Computed values

When GeWO4 (P2/c) is calculated with r2SCAN+rVV10, the calculated band gap is 2.20 eV.

When parascandolaite (KMgF3) is calculated with a learned potential, quasi-harmonic to first order, on a structure that the potential relaxed and DFT didn't, the direction-averaged linear CTE at 300 K (MLIP) is 17.6 ×10⁻⁶ K⁻¹, the mean linear thermal expansion coefficient from 300 to 1000 K predicted by a machine-learning potential is 19.7 ×10⁻⁶ K⁻¹, the thermodynamic Grüneisen parameter at 300 K computed with a machine-learned interatomic potential is 1.44, the thermal pressure coefficient at 300 K from a machine-learning potential is 4.08 MPa/K, the MLIP-predicted coefficient of thermal expansion αa at 300 K is 17.6 ×10⁻⁶ K⁻¹ and the αb (300 K, MLIP) is 17.6 ×10⁻⁶ K⁻¹. In the lab, it shows a Grüneisen parameter of 1.6.

We ran r2SCAN+rVV10 on ICl3 (P-1) and found that its theoretical density is 3.27 g/cc, its decomposition energy ΔEd (compound minus competing phases) is -79 meV per atom and its cohesive energy per atom is 1.70 eV/atom. When ICl3 (P-1) is measured, the density is 3.202 g/cm³ (269 K).

When KHF2 (Pnnm) is calculated with DFT (r2SCAN), the net magnetic moment μ is 0.00 μB per atom.

We ran DFT-PBE on CaPd2Ga2 (I4/mmm) and found that its calculated band gap is 0.00 eV.

We ran DFT (r2SCAN) on LiYPtGe (F-43m) and found that its theoretical density is 8.91 g/cc, its decomposition energy ΔEd (compound minus competing phases) is 197 meV per atom, its cohesive energy per atom is 4.59 eV/atom and its density of states at the Fermi energy is 0.03 per eV per atom.

When Sr2Ca3Ge3 (I4cm) is calculated with r2SCAN, from the Fermi surface, the ⟨ħω_p⟩ is 0.46 eV.

When SrCaNi2P2 (P63/mmc) is calculated with DFT (r2SCAN), the theoretical density is 4.53 g/cc, the decomposition energy ΔEd (compound minus competing phases) is 30 meV per atom, the cohesive energy per atom is 4.31 eV/atom and the density of states at the Fermi energy is 0.52 per eV per atom.

We ran rev-vdW-DF2 on Se5S (C2/c) and found that its mean atomic volume is 24.4 Å³ per atom.

When CaBeGe (P-6m2) is calculated with PBEsol with the coupling to phonons, the Sommerfeld coefficient is 3.82 mJ/(mol K²).

We ran DFT (r2SCAN) on Ba2MoO5 (P4mm) and found that its net magnetic moment μ is 0.00 μB per atom.

We ran r2SCAN+rVV10 on Pt6HgIn5 (P-6m2) and found that its calculated band gap is 0.00 eV.